Computed values

According to r2SCAN meta-GGA, Ba₂CdGa₇ [#115] has an ωp of 3.92 eV, an rms electron group velocity at EF of 7.26 ×10⁵ m/s, an electrical resistivity times electron MFP of 24.7 ×10⁻¹⁶ Ω m², a lowest plasma frequency ωp of 2.67 eV, a maximum plasma frequency of 4.41 eV and a figure of merit ρλ along the optimal transport axis of 20.1 ×10⁻¹⁶ Ω m².